Compound & Space group & Case & Functional & Remark & ¹³⁹La isotropic hyperfine coupling constant [MHz] & Lanthanum-139 axial hyperfine parameter b (with A∥ = a + 2b) [MHz] \\
\hline
hexagonal lanthana & P-3m1, No. 164 & F_O–V_O, charge -3, spin 1, on the O site with 6 La at a mean 2.73 Å and the O site with 4 La at a mean 2.39 Å, about C1 symmetry, nucleus: La with 5 O at 2.35 to 3.01 Å and 1 F at 2.91 Å, with the most spin & PBEsol on HSE06 geometries & hardly checked against measurements for such a metal; the ground state is unsure; the orbital term is left out, and may be large; the isotropic part lacks core polarization & 55.6 & -3.43 \\
alpha-aluminum oxide & - & La_Al–La_Al, charge +1, spin 1/2, about C1 symmetry, nucleus: La with 10 O at 2.15 to 3.01 Å, part of the defect, 4.11 Å from the atom with the most spin & PBEsol on HSE06 geometries & the isotropic part lacks core polarization & -7.80 & 67.9 \\